[DFT (r2SCAN)] amorphous 1:3:2 indium-gallium-zinc oxide, O atom (bonded to 2 Ga and 1 Zn; 3.07 Å from the defect) at an O vacancy holding two H (charge 0; as two H on metals; the missing O was bonded to 1 Ga and 3 Zn; nearest metals Zn at 1.7 Å, Zn at 2.0 Å, Ga at 2.3 Å, Zn at 2.9 Å and Ga at 3.2 Å) (remark: such values missed their lab check; a learned potential made the glass): ¹⁷O quadrupolar coupling constant C_Q = 6.40 MHz, electric field gradient asymmetry parameter = 0.28
[r2SCAN with semicore states] amorphous 3:2:1 indium-gallium-zinc oxide, O atom (bonded to 3 In and 2 Zn at 2.06 to 2.51 Å), defect-free, melt-quenched sample 6 (remark: such values missed their lab check; a learned potential made the glass; the sign means little, as η is near 1): ¹⁷O quadrupolar coupling constant C_Q = -1.27 MHz
[LAK on r2SCAN geometries] amorphous indium zinc oxide with an atomic In:Zn ratio of 2:1, Zn atom (bonded to 3 O and 1 H; to 4 O without the defect; 1.62 Å from the defect) at an O vacancy holding two H (charge 0; as two H on metals; the missing O was bonded to 1 In and 2 Zn; nearest metals Zn at 2.0 Å, In at 2.1 Å, Zn at 2.3 Å, In at 3.4 Å and In at 3.4 Å) (remark: such values missed their lab check; a learned potential made the glass): ⁶⁷Zn quadrupole coupling constant (C_Q) = 25.2 MHz
[DD-PBE0 on HSE06 geometries] 4H-silicon carbide [P63mc], defect pair of a chlorine-for-carbon substitution and a phosphorus-for-carbon substitution, 4H polytype, charge -1, spin 1/2, on the hexagonal site of C and the quasi-cubic site of C, about C1 symmetry, nucleus: C with 4 Si at 1.84 to 1.89 Å, 1.84 Å from the atom with the most spin (remark: probably depends on the cell's size): ¹³C Fermi contact term a = 21.8 MHz, b(¹³C) (where A∥ = a + 2b) = 1.81 MHz, local spin population from Voronoi analysis = 0.027 electrons
[DFT (r2SCAN)] P substituted at the Ni position in non-crystalline Ni60Nb40, site-averaged (remark: not checked against measurements; a learned potential made the glass; only 2 sites gave a value; sites were chosen for an easy hop of the host's atom): activation barrier for a jump into an adjacent vacant Ni site = 0.25 eV
[r2SCAN+rVV10//rev-vdW-DF2] CH3CH2I adsorbed on the MeCp-precovered Ir(111) surface (1.9 MeCp/nm²), slab cell with a surface area of 1.61 nm² (remark: the same calculation in rev-vdW-DF2 missed its lab check on clean surfaces): ΔE_ads (negative for stable adsorption) = -1.15 eV
[r2SCAN ΔSCF on r2SCAN+rVV10 geometries] Si(100)-p(2×2) (clean, buckled dimers), N atom (bonded to 2 C and Hf, and to Si of the surface; one of 2 alike) of intact adsorbed HfCp(NMe2)3, θ = 0.85 nm⁻² (remark: not checked against measurements; partly dissociated, with a bond stretched by over 18%): nitrogen 1s core-electron binding-energy shift relative to N bonded to 2 C and Hf in gaseous HfCp(NMe2)3, averaged over 3 such atoms = 1.70 eV, initial-state part of the N 1s shift relative to N bonded to 2 C and Hf in gaseous HfCp(NMe2)3, a mean over 3 such atoms = 3.36 eV, final-state contribution to the N 1s core-level shift vs. N bonded to 2 C and Hf in gas-phase HfCp(NMe2)3, averaged over 3 such atoms = -1.66 eV
[PBE0-D3(BJ)//ωB97X-D3(BJ)] the gas-phase addition MoO2Cl2 + H2S → MoO(OH)(SH)Cl2 (remark: not checked against measurements): ΔHr(T = 298 K) = 10.5 kJ mol⁻¹
[r2SCAN ΔSCF on r2SCAN+rVV10 geometries] hydroxylated rutile SnO2(110), with 4.7 terminal OH and 4.7 bridging OH per nm², Zn atom (in C2H5Zn; bonded to C, and to 2 O of the surface) of the adsorbed product of the step O-H* + ZnEt2 → O-ZnEt* + C2H6, coverage 0.78 per nm² (remark: not checked against measurements; the product may have lower forms): Zn 2p3/2 binding energy shift with respect to the Zn atom bonded to 2 C in ZnEt2 vapour = -1.19 eV, initial-state part of the Zn 2p3/2 shift (relative to Zn bonded to 2 C in gaseous ZnEt2) = -0.27 eV, final-state (screening) part of the Zn 2p3/2 shift (relative to Zn bonded to 2 C in gaseous ZnEt2) = -0.92 eV
[PBE0-D3(BJ)/SMD//B3LYP-D4] wet-etch step in which HF and H3O⁺ in water jointly break the In-N bond of the InN cluster model In(NH2)2(NH3)-NHIn(NH2)2(NH3), 3 extra waters included explicitly, relative to the preassociated etchant at 1 M, direct path without adduct, other than the lowest found (remark: this method missed its lab check; the metal has fewer neighbors than in many solids, so may react far more easily than its film; the metal may hold too few waters; ωB97M-V's barriers on metals are below measured ones; forms with a further bridge, which can be much lower, were left out): ΔG‡ at 25 °C (maximum rise in G from the reactants or any prior minimum) = 97.3 kJ mol⁻¹
[RPBE] O_2Ge≡Si• center near the SiO2/Ge(001) interface, 1.1 Å into the amorphous SiO2 from interface 2, total charge 0, reaction: Si• + HCl → Si-Cl + H (remark: one path at one site in one model; not checked against measurements): initial-state energy on the reaction path, measured from the bare neutral dangling bond and isolated HCl = 1.22 eV, ETS relative to neutral DB + HCl(g) = 1.54 eV, reaction energy ΔEr with non-interacting reactants and non-interacting products = 0.92 eV
[rev-vdW-DF2] clean Ag(111), ordered monolayer of the carboxylic acid C12H22O2 (R-COOH → RCOO* + ½ H2, R = undec-10-enyl) (remark: not checked against measurements; a small difference, which magnifies errors): differential reaction energy per molecule from 3.97 to 4.63 molecules/nm² (negative = favorable) = -0.8 eV, differential reaction energy per molecule from 4.63 to 5.56 molecules/nm² (negative = favorable) = -1.5 eV
[PBEsol ΔSCF on r2SCAN+rVV10 geometries] bare alpha-Al2O3 (0001), surface O atom (bonded to 3 Al, and to B of the adsorbate; 0.1 Å above the adsorbate-free surface's top heavy atom) beside intact adsorbed BMe3, θ = 0.73 nm⁻² (remark: its lab check passed, but had no case like this): O 1s binding energy (referenced to the vacuum level of the adsorbate-free surface, calibrated to one measured line) = 536.55 eV, ΔBE(O 1s) vs. the substrate peak = 1.09 eV
[rev-vdW-DF2] the reaction Cu(CF3C(O)CC(CF3)O)* → Cu* + CF3C(O)CC(CF3)O* on Al/Cu-terminated η2-CuAl(001) (axes b < c < a) (remark: this method missed its lab check; an earlier saddle may be higher): Ea from the adsorbed reactant = 0.20 eV
[ωB97M-V/SMD//B3LYP-D4] oxidation of the Si-H bond of SiH(GeH3)2-H (SiGe cluster model) by peracetic acid(aq) with HF(aq), one-step oxidation mechanism, with 3 additional explicit waters, etchant as a preformed complex at 1 M (remark: this method missed its lab check; the change with temperature is unreliable): ΔG‡ at 80 °C (maximum rise in G from the reactants or any prior minimum) = 152.2 kJ mol⁻¹, log10 of the pseudo-first-order Eyring rate constant per bond in s⁻¹ at 80 °C and 1 mol/L preassociated etchant = -9.6
[PBEsol ΔSCF on r2SCAN+rVV10 geometries] hydroxylated monoclinic ZrO2(-111), with 4.5 bridging OH per nm², surface Zr atom (bonded to 6 O, and to N of the adsorbate; 1.6 Å below the adsorbate-free surface's top heavy atom) beside intact adsorbed N2H4, coverage 0.75 per nm² (remark: its lab check passed, but had no case like this; less sure for a transition metal in a compound): ΔBE(Zr 3d5/2) vs. the substrate peak = -0.25 eV
[r2SCAN+rVV10] Gd-doped polar orthorhombic HfO2 (Pca2₁) with Gd on 6.25% of cation sites and charge-compensating vacancies on 1.56% of O sites, (111) film with εxx = εyy = +2% in the film plane, one Hf30Gd2O63 SQS supercell, all polar units switched together via the tetragonal phase (remark: the tetragonal structure is no minimum here, so the path may pass by others; 4f levels left out): transition-state volume per cation = 34.03 Å^3, theoretical band gap (at the transition state) = 4.03 eV
[rev-vdW-DF2//r2SCAN+rVV10] 0.5 ML O/W(110) in the (2×1) phase with O in threefold hollows, reaction Ti(NMe2)4 → Ti(NMe2)3* + NMe2* (dissociative adsorption), in-plane supercell area 1.13 nm² (remark: not checked against measurements): adsorption energy before reaction (negative if bound) = -1.46 eV, energy of reaction, from isolated reactants to product = -2.17 eV, reaction energy at the most stable site found, from separated reactants to product = -2.76 eV
[CCSD(T)//PBE0-D3(BJ)] gas-phase reaction NiF2 + SiH4 → NiHF + SiH3F (remark: not checked against measurements; the program warned about an electronic state; oxidative addition wasn't searched): single-step enthalpy of the transition state relative to separated reactants at 298 K = 6.7 kJ mol⁻¹
[r2SCAN+rVV10] YF3(010) + 1 YF3 unit, reaction Y* + 3 F* + Hacac(g) → YF2(acac)(g) + HF(g) at the added Y atom (originally bonded to 6 F), 1.66 nm² slab cell (remark: this method missed its lab check on which materials etch): ΔE_overall per atom removed = 2.67 eV
[HSE06-D3(BJ)//r2SCAN+rVV10] diamond(111) with one F on each top C atom, etch step (*C)3CF + HF(g) → (*C)2CF2 + *CH (HF breaking the C-C back bond), A_cell = 0.88 nm² (remark: r2SCAN+rVV10 missed its lab check on barriers): barrier height ΔE‡ above the adsorbed pre-reaction complex = 10.35 eV, transition-state energy minus the sum of the isolated reactant energies = 10.28 eV, reverse activation energy = 2.09 eV, overall forward barrier (maximum energy rise between any two states in reaction order) = 10.35 eV
[RPBE on r2SCAN geometries] Mo3Si [Pm-3n], Bi on Mo's site, rich limits set by the pure elements or spontaneous vacancies, ignoring other compounds (remark: not checked against measurements): defect formation energy of dissolved Bi, Mo-rich chemical potentials, bulk Bi reference = 4.96 eV, defect formation energy of dissolved Bi, Si-rich chemical potentials, bulk Bi reference = 4.55 eV
[rev-vdW-DF2//r2SCAN+rVV10] NF3 adsorbed at the bare (110) facet of InP, not dissociated, surface concentration 0.68E14 cm-2 (remark: the same calculation in r2SCAN+rVV10 missed its lab check; at best metastable, as a reacted form is lower in r2SCAN+rVV10): binding energy to the surface (negative if bound) = -0.16 eV
[harmonic transition-state theory on optB88-vdW//rev-vdW-DF2] the reaction CH2C(CH)CH2* → CH2C(C)CH2* + H* on Al/Ru-terminated RuAl(110) (remark: the same calculation in rev-vdW-DF2 missed its lab check on barriers): log₁₀ of the forward rate constant kf (s⁻¹) at 200 °C = 7.2, log₁₀ of the forward rate constant kf (s⁻¹) at 300 °C = 8.2, log₁₀ of the forward rate constant kf (s⁻¹) at 400 °C = 9.0, log10 of the reverse rate constant in s⁻¹ at 300 °C, per site at unit coverages = 7.2
[hybrid DFT (HSE06)] interstitial H near SiO2 on Si-strained Si0.5Ge0.5(001), 5.4 Å from interface 1 in a-SiO2, bonded to 1 O for q = +1 and to 1 Si for q = -1 (remark: one site in one model; one charge is only metastable; its depth differs with its charge; this method missed its lab check): thermodynamic charge-state transition energy (0/-1) measured from the valence band top of amorphous SiO2 = 4.23 eV, energy from the 0/-1 transition level up to the amorphous SiO2 CBM = 3.25 eV
[DFT-PBEsol] Sc2Al [P63/mmc], Sc lattice sites left vacant at random, concentration 9% on the scandium sublattice, 5.9 per 100 sites overall (remark: many defects may have changed form on relaxing): typical Al–Al NN distance = 3.70 Å, typical shortest Al–Sc distance for each Al atom = 2.79 Å, typical Sc–Sc NN distance = 3.05 Å
[ωB97X-D3(BJ)] the gas-phase silylation MoCp(CO)2(NO) + SiH4 → Mo(SiH3)(CO)2(NO) + CpH (remark: an atom bridges the metal and another atom in the product): Mo-Si distance (new bond, first product) = 2.42 Å, MBO(Mo–Si) for the new bond in the first product = 0.96, Mo Hirshfeld charge (first product) = 0.34 e
[RPBE//r2SCAN+rVV10] β-ZrF4(100) with one additional formula unit of ZrF4, ligand transfer F* + AlCl3 → Cl* + AlFCl2, which hands Cl to the added Zr atom (originally bonded to 6 F), 1.54 nm² slab cell (remark: not checked against measurements): adsorption energy before reaction (negative if bound) = -0.18 eV, energy change of reaction, separated reactants to products after desorption = 0.12 eV, ΔE_rxn (separated reactants → adsorbed products, before desorption) = 0.55 eV, energy change on desorption of the gaseous product = -0.43 eV
[PBEsol ΔSCF on r2SCAN+rVV10 geometries] amorphous SiO2 with a surface OH density of 4.1 nm⁻², Sn atom (in Br2Sn; bonded to 2 Br, and to 2 O of the surface) of the adsorbed product of the step O-H* + O-SnBr3* → (O)2SnBr2* + HBr (earlier: SnBr4 binds at O-H and loses Br as HBr), θ = 0.69 nm⁻² (remark: not checked against measurements; one small patch, and a learned potential made the glass; the surface is metastable, as it has a lower form; the product may have lower forms): tin 3d5/2 core-electron binding energy shift (ΔCEBE) from Sn bonded to 4 Br in gaseous SnBr4 = -0.22 eV
[DD-PBE0 on HSE06 geometries] HZO [Pc], defect pair of a carbon-for-oxygen substitution and a fluorine-for-oxygen substitution, polar orthorhombic phase with Hf and Zr ordered in alternate (001) planes, defect charge -2, S = 1/2, on the O site having 1 Hf + 2 Zr neighbours at a mean 2.11 Å and the O site having 2 Hf + 2 Zr neighbours at a mean 2.19 Å, roughly C1 symmetry: sum of C atomic spin populations = 0.00 electrons, sum of F atomic spin populations = 0.02 electrons, sum of Hf atomic spin populations = 0.12 electrons, sum of O atomic spin populations = 0.29 electrons, sum of Zr atomic spin populations = 0.57 electrons
[hybrid DFT (HSE06)] Al8SbAs7 [F-43m], Au on Al's site, an ordered alloy, on the 16e site with 3 As + 1 Sb neighbours at a mean 2.49 Å (remark: a charge may not be stable): minimum stable charge state = -2 e
[r2SCAN-D4/SMD//B3LYP-D4 with no outer waters] the aqueous conversion of [Zr(C4H4O6)(OH)(H2O)4]⁺ (distorted pentagonal bipyramidal, singlet, ligand bound by 1 alcohol O and 1 carboxyl O, protonated at alcohol O and carboxyl O) to [Zr(C4H4O6)(OH)(H2O)3]⁺ (capped trigonal prismatic, singlet, ligand bound by 1 alcohol OH and 2 carboxyl O, protonated at alcohol O and coordinated alcohol O), balanced by liquid water; ligand, in any protonation state: L-tartrate (remark: not checked against measurements): standard Gibbs energy change at 25 °C = 12.2 kJ mol⁻¹